DFT results

[scalar-relativistic r2SCAN] pair of neutral Be and B atoms in vacuum, minimum-energy electronic state among those found: HOMO level at 0.6 Å separation = -8.11 eV, HOMO level at 0.7 Å separation = -7.46 eV, HOMO level at 0.8 Å separation = -6.64 eV, HOMO level at 0.9 Å separation = -5.82 eV, HOMO level at 1 Å separation = -5.18 eV, HOMO level at 1.1 Å separation = -5.24 eV